1. Cs2Ni3P2I2 [#42]: LDA volume 26.0 Å³ per atom